Q: What does AM05 give for Ga substituting for Ge in BaAg2Ge2 (space group I4/mmm) (10% Ga)?
A: The average DOS within approximately ±0.4 eV of the Fermi level is 0.390 states/eV per atom.

Task: estimate the OFR2 result for Zr5Sb3S (space group P-31m).
Answer: average DOS within approximately ±0.4 eV of the Fermi level 0.558 states/eV per atom

Q: What does r2SCAN+SOC give for a neutral V vacancy (6-fold site) in V5GaGe2 (space group C2/c) (32-atom cell)?
A: The average DOS within approximately ±0.4 eV of the Fermi level is 0.794 states/eV per atom.

Task: estimate the vdW-DF-cx result for a neutral Zr-on-Pd antisite (Zr_Pd) (site 1 of 4) in YZr2Pd9 (space group P4/mmm) (24-atom cell).
Answer: average DOS within approximately ±0.4 eV of the Fermi level 0.435 states/eV per atom

Task: estimate the r2SCAN+rVV10 result for a substitutional Ni impurity at the Ru site (Ni_Ru) in Hf2MoRu (space group P4/mmm) (1 in 8).
Answer: average DOS within approximately ±0.4 eV of the Fermi level 0.828 states/eV per atom

Task: estimate the LDA result for Y3Ag2Al7 (space group R-3m).
Answer: average DOS within approximately ±0.4 eV of the Fermi level 0.378 states/eV per atom

Q: What does r2SCAN give for a substitutional Sn impurity at the Al site (Sn_Al) (site 4 of 4) in IrCu2Al9 (space group P4/mmm) (1 in 36)?
A: The average DOS within approximately ±0.4 eV of the Fermi level is 0.323 states/eV per atom.

Task: estimate the PBEsol result for a substitutional Bi impurity at the Ta site (Bi_Ta) in TiTaSn4 (space group I4/mcm) (1 in 4).
Answer: average DOS within approximately ±0.4 eV of the Fermi level 0.673 states/eV per atom

Q: What does HSE06 give for a substitutional Ga impurity at the Al site (Ga_Al) (4-fold site) in Sr2Pt4CuAl3 (space group P-4m2) (1 in 12)?
A: The average DOS within approximately ±0.4 eV of the Fermi level is 0.377 states/eV per atom.

Q: What does HSE06 give for a neutral Pt-on-As antisite in Pt5GaAs (space group P4/mmm) (28-atom cell)?
A: The average DOS within approximately ±0.4 eV of the Fermi level is 0.392 states/eV per atom.

Q: What does HSE06 give for a neutral Mo vacancy (V_Mo) (site 1 of 3) in Mo4NiCuAl10 (space group Pmmm) (32-atom cell)?
A: The average DOS within approximately ±0.4 eV of the Fermi level is 0.222 states/eV per atom.

Q: What does r2SCAN give for a substitutional Ru impurity at the Cr site (Ru_Cr) in C15 TaCr2 (1 in 16)?
A: The average DOS within approximately ±0.4 eV of the Fermi level is 1.036 states/eV per atom.